| crystal | symmetry | system | method | result |
|---|---|---|---|---|
| Al₇Co₅ | Amm2 | - | PBEsol | average DOS within approximately ±0.4 eV of the Fermi level 0.820 states/eV per atom; DOS spin polarization near EF -10.41 %; largest on-site spin moment 0.294 μB |
| V₅NbTa₈ | Pm | - | r2SCAN | average DOS within approximately ±0.4 eV of the Fermi level 1.427 states/eV per atom |
| Ta2WO8 | Cm | - | WC | average DOS within approximately ±0.4 eV of the Fermi level 0.066 states/eV per atom |
| V2O5 | I4/mmm | on the lattice of Nb2O5 | r2SCAN | average DOS within approximately ±0.4 eV of the Fermi level 0.220 states/eV per atom; largest on-site spin moment 0.544 μB |
| FePt3Ni8 | P2/m | - | r2SCAN-L | average DOS within approximately ±0.4 eV of the Fermi level 1.126 states/eV per atom; DOS spin polarization near EF -57.87 %; largest on-site spin moment 3.001 μB |
| AlHfZr₄N₆ | C2/m | -1% biaxial strain in the (001) plane | HISS | average DOS within approximately ±0.4 eV of the Fermi level 0.196 states/eV per atom |
| AlCr₂Hf₂C₃ | P6₃/mmc | - | EV93 | average DOS within approximately ±0.4 eV of the Fermi level 0.426 states/eV per atom; DOS spin polarization near EF 37.78 %; largest on-site spin moment 1.888 μB |
| MnBPb | P2₁/m | spins parallel | LDA | average DOS within approximately ±0.4 eV of the Fermi level 0.734 states/eV per atom; DOS spin polarization near EF -22.22 %; largest on-site spin moment 1.975 μB |